DFT results

Within HSE06//r2SCAN+rVV10, the removal of one surface atom as SiCl3(g) on originally adsorbate-free Si(100) with buckled dimer rows in p(2×2) order, with 13.5 Cl nm⁻² added by adsorption (1.18 nm² slab cell) (remark: not checked against measurements; a rebuilt layer, which a real surface needn't reach; an upper bound) is found to have a removal energy (at the easiest site found, with any ligands taken from the surface) of 1.84 eV.

Ga_Zn at the 180° (10-10) domain wall in wurtzite ZnO (zigzag inversion domain boundary (IDB*), charge state q = +1, one defect per 101 Å² of wall) was studied in r2SCAN+rVV10, where its shortest bond of Ga (at its best place at the wall) equals 1.85 Å, its Bader charge of Ga (at its best place at the wall) equals 1.91 e, its shortest bond of Ga (in its preferred domain) equals 1.86 Å and its Bader charge of Ga (in its preferred domain) equals 1.91 e.

The reaction HfCp(NMe2)3 → C11H22HfN3* + H* (by C-H scission; HfCp(NMe2)3 = (cyclopentadienyl)tris(dimethylamido)hafnium) at a full inhibitor layer of butanethiol (bound by BuSH → C4H9* + S* + ½ H2; 2.7 per nm²), less one molecule per cell, on pristine W(110) (in-plane cell area 1.48 nm²) was studied in rev-vdW-DF2//r2SCAN+rVV10 (remark: not checked against measurements; an unconfirmed saddle), where its transition-state energy (relative to the separated reactants) equals -0.76 eV, its activation barrier (from the adsorbed state) equals 0.36 eV and its shift of the transition-state energy by the inhibitor (inhibited less uninhibited surface, each at its best site) equals 1.91 eV.

An O atom (bonded to 2 Ga and 1 Zn; 2.72 Å from the defect) at an O vacancy holding two H (charge 0; as two H on metals; the missing O was bonded to 1 In and 2 Ga; nearest metals Ga at 1.8 Å, In at 2.1 Å, Ga at 2.5 Å, Zn at 3.3 Å and Ga at 3.4 Å) in a-In–Ga–Zn–O with cation ratio In:Ga:Zn = 2:3:1 was studied in HSE06 on r2SCAN geometries (remark: such values missed their lab check; a learned potential made the glass), where its quadrupole coupling C_Q of ¹⁷O equals 5.79 MHz.

Within r²SCAN, Lu/Ta co-substituted Pca2₁ Hf<sub>0.5</sub>Zr<sub>0.5</sub>O<sub>2</sub> (Lu on 12.5% of cation sites, Ta on 12.5% of cation sites) (mechanically free, single SQS configuration Hf<sub>12</sub>Zr<sub>12</sub>Lu<sub>4</sub>Ta<sub>4</sub>O<sub>64</sub>, uniform polarization flip, spacer layers turn polar and polar layers turn into spacers) (remark: not checked against measurements; another path to the same state is lower) is found to have a switching barrier of 47.6 meV per formula unit.

the gas-phase dissociation TaCl2(NMe2) → TaCl2 + NMe2 was studied in ωB97M-V//ωB97X-D3(BJ) (remark: not checked against measurements; a ground state's spin is unsure; spin-contaminated), where its bond dissociation energy at 0 K equals 4.10 eV.

atomic hydrogen incorporated interstitially just below the Al-terminated (110) facet of Al<sub>3</sub>Ta (areal hydrogen concentration 1.4 nm⁻², lowest-energy configuration with the atom 2.15–4.3 Å below the surface) was studied in rev-vdW-DF2, where its largest displacement of a host atom equals 0.12 Å and its strain energy of the host lattice equals 0.18 eV.

Within B3LYP-D4/C-PCM with no outer waters, [Ni(NH<sub>3</sub>)<sub>2</sub>(H<sub>2</sub>O)<sub>4</sub>]2+ in water (octahedral, S = 1) is found to have a highest harmonic wavenumber of 3828 cm-1.

ZrAuGa (P-6m2) (r2SCAN structure) was studied in LAK, where its mean Fermi velocity equals 4.11 ×10⁵ m/s.

Within binary-encounter-Bethe (BEB) theory on Hartree-Fock orbitals with an ωB97M-V threshold, gaseous AlHMeCl (name: chlorohydrido(methyl)aluminium) (remark: not checked against measurements) is found to have a total electron-impact ionization cross section at 12 eV of 0.192 Å², a total electron-impact ionization cross section at 15 eV of 1.20 Å², a total electron-impact ionization cross section at 20 eV of 3.71 Å², a total electron-impact ionization cross section at 30 eV of 6.85 Å², a total electron-impact ionization cross section at 50 eV of 9.14 Å² and a total electron-impact ionization cross section at 70 eV of 9.43 Å².

Within r²SCAN, one added water molecule (whole or as two hydroxyls) in amorphous Ga-Zn oxide (Ga:Zn = 1:5) (at a site beside a void where it rests at charge 0 as two hydroxyls, with O bonded to Zn at 2.02 Å, Zn at 2.03 Å, Zn at 2.22 Å, and O bonded to Zn at 1.99 Å, Zn at 2.03 Å, Zn at 2.08 Å) (remark: a learned potential made the glass; not checked against measurements, and a related check on crystals missed; one site in one model; includes a lasting rearrangement of the glass) is found to have an energy as two hydroxyls less that as the whole molecule of -0.78 eV.

Within LDA, cation-substituted wurtzite AlN with 12.5 Mg and 12.5 Zr atoms per 100 cation sites and the dopants filling neighboring c-plane layers one at a time (Al<sub>36</sub>Mg<sub>6</sub>Zr<sub>6</sub>N<sub>48</sub> cell at its equilibrium lattice parameters) (remark: not checked against measurements) is found to have a lattice constant a of 3.160 Å and a lattice constant c of 5.101 Å.

Within HSE06 on r2SCAN geometries, an O atom (bonded to 2 In, 1 Ga and 1 Zn; 3.43 Å from the defect) at interstitial H (charge -1; as a hydroxyl; nearest metals Zn at 2.4 Å, Ga at 2.7 Å, In at 2.8 Å, In at 2.9 Å and Zn at 3.3 Å) in amorphous-phase InGaZnO<sub>4</sub> (remark: such values missed their lab check; a learned potential made the glass; metals trap two of the electrons, and in HSE06 such forms are almost never as stable as charge +1; includes a lasting rearrangement of the glass) is found to have a quadrupole coupling C_Q of ¹⁷O of 2.38 MHz.

Within RPBE ΔSCF on r2SCAN+rVV10 geometries, a C atom (in C6H5CoO; bonded to O and Co, and to 3 Rh of the surface) of the adsorbed product of the step CoCp(CO)2 → Co(C5H5)(CO)* + CO* on bare Rh(111) surface (surface concentration Γ = 1.01 nm⁻²) (remark: not checked against measurements; the product may have lower forms) is found to have a core-level C 1s binding-energy shift (relative to C bonded to O and Co in gaseous CoCp(CO)2, after adding the adsorbate-free surface's work function) of -2.27 eV.

the pre-reaction complex of the gas-phase protolysis MoF<sub>5</sub> + HI → MoF<sub>4</sub>I + HF (doublet spin state) was studied in PBE0-D3(BJ)//ωB97X-D3(BJ) (remark: not checked against measurements), where its enthalpy at 298 K relative to the separated reactants equals -21.9 kJ/mol.

monoclinic (P21/c) Hf0.5Zr0.5O2 with Sc on 6.25% of the cation sites and Ta on 6.25% of the cation sites (stress-free, one quasi-random Hf14Zr14Sc2Ta2O64 cell) was studied in r²SCAN (remark: not checked against measurements), where its theoretical band gap (counting any defect levels) equals 4.03 eV.

P on Si's site next to interstitial H in alpha-quartz SiO2 (P3221) (charge -1, spin 1/2, about C1 symmetry, nucleus: Si with 4 O at 1.59 to 1.63 Å, 2.97 Å from the atom with the most spin) was studied in HSE06 (remark: this charge is never the stable one; the isotropic part lacks core polarization), where its isotropic ²⁹Si hyperfine coupling a equals -13.1 MHz and its axial ²⁹Si hyperfine coupling b (A∥ = a + 2b) equals -1.58 MHz.

the gas-phase ion-pair formation e⁻ + Ge(OEt) → Ge⁻ + OEt⁺ (rearranged) + e⁻ was studied in CCSD(T)//ωB97X-D3(BJ) (remark: not checked against measurements), where its thermochemical threshold energy at 0 K equals 8.75 eV.

Within LAK on r2SCAN geometries, an O atom (bonded to 2 In and 2 Zn; 3.00 Å from the defect) at interstitial H (charge -1; as H on metal; nearest metals In at 1.7 Å, In at 2.1 Å, Zn at 2.9 Å, Ga at 3.0 Å and In at 3.1 Å) in a-In–Ga–Zn–O with cation ratio In:Ga:Zn = 4:2:3 (remark: such values missed their lab check; a learned potential made the glass; usually not the lowest form at this charge) is found to have a quadrupole coupling C_Q of ¹⁷O of 2.12 MHz.

TiCl(ads) → Ti(ads) + Cl(ads) on mixed N/Ti-terminated TiN(100) was studied in optB88-vdW//rev-vdW-DF2 (remark: this method puts whole depositions too far uphill), where its reaction energy (each species adsorbed separately) equals 1.01 eV.

Within r2SCAN+rVV10, polar orthorhombic (Pca21) ZrO2 with Al on 3.12% of the cation sites, Ga on 3.12% of the cation sites and compensating vacancies on 1.56% of the O sites (stress-free, one quasi-random Zr30AlGaO63 cell, uniform polarization reversal with oxygen crossing the cation planes, through Pbcm) (remark: this method missed its lab check; real films switch at far lower fields) is found to have an intrinsic coercive field from the path's steepest slope (forward) of 14.9 MV/cm and an intrinsic coercive field from the path's steepest slope (backward) of 12.2 MV/cm.

Within HISS, near-interface Al_In plus H in an a-HfO<sub>2</sub>/a-In<sub>3</sub>GaZn<sub>2</sub>O<sub>8</sub> stack (1.5 Å deep in a-In<sub>3</sub>GaZn<sub>2</sub>O<sub>8</sub>, measured from interface 1) (remark: one site in one model; includes a wider rearrangement of the stack; the passivant doesn't stay bonded at the defect; not checked against measurements) is found to have a binding energy (positive if bound) relative to a free H atom (Fermi level at the VBM of amorphous In3GaZn2O8) of 4.71 eV.

Within r2SCAN with semicore states, an O atom (bonded to 1 Ga and 2 Zn at 1.82 to 1.96 Å) in a-Ga-Zn-O (cation ratio Ga:Zn = 2:1) (quenched sample no. 1, free of defects) (remark: such values missed their lab check; a learned potential made the glass) is found to have a quadrupole coupling C_Q of ¹⁷O of -4.44 MHz.

Within RPBE//r2SCAN+rVV10, the reaction Ru(EtCp)2 → Ru(EtCp)* + EtCp* (Ru(EtCp)2 = bis(ethylcyclopentadienyl)ruthenium) on pristine Ru(0001) (in-plane cell area 1.01 nm²) (remark: not checked against measurements) is found to have a reaction energy (from the separated reactants to the adsorbed products) of -0.51 eV.